Simulation summary

Formula; Space group; Case; Method; Result
BaSrIr2O6; P3m1; -; r²SCAN; N(E) within ~0.4 eV of E_F 0.441 states/eV per atom
Pt4Ti3PdSi2Ge2; I4mm; -; r²SCAN; calculated band gap E_g 0.00 eV
ordered GaP0.5Sb0.5; I-42d; -; GGA-PBEsol; enthalpy of formation -0.24 eV atom⁻¹
ordered Ga0.125Al0.875Sb; Cm; neutral vacant Sb site (site 4 of 8), relative to the pure elements, supercell of 32 atoms; r2SCAN+D3(BJ); defect formation energy 3.63 eV